Compound; Space group; System; Theory; Remark; Result
scheelite-type VScO4(101) surface; I41/a; film 13.2 angstroms in thickness; HISS; -; ionization potential 8.20 eV
Sn2BeMgAs4; I-4; -; PET-MAD-S 1.6 (machine-learned potential); -; "modulus of rigidity (Hill average) 31.12 GPa; E_VRH 78.99 GPa; C11 82.52 GPa; C12 42.81 GPa; C13 43.67 GPa; C33 88.44 GPa"
FeSeS(001) surface; P213; film 11.0 angstroms in thickness; r2SCAN+rVV10; -; EA 4.26 eV
Ga-III(110) surface; I4/mmm; film 14.0 angstroms in thickness; HSE06; doubtful; density of electronic states g(E) within roughly 0.2 eV on either side of the Fermi level 0.319 states/eV per atom
PdRuLa2(110) surface; Fm-3m; film 12.6 angstroms in thickness; r2SCAN; -; surface energy γ 0.87 J m-2
ThCs2I6; Fm-3m; -; DSH; -; calculated band gap Eg 5.12 eV
AuCo4Zr; F-43m; Pt-on-Co substitution (Pt_Co), 1 in every 16 substituted; r2SCAN+rVV10; -; "density of electronic states g(E) within roughly 0.4 eV on either side of the Fermi level 0.854 states/eV per atom; degree of spin polarisation around EF -49.99 %; net spin magnetisation per cell 22.7 μ_B; largest local spin magnetic moment μ_spin 1.795 μ_B"
Sc7Cl12; R-3; Al-on-Sc substitution (Al_Sc) (6-fold site), 1 in every 14 substituted; SevenNet-l3i5 (machine-learned potential); -; ΔE_sub 2.66 eV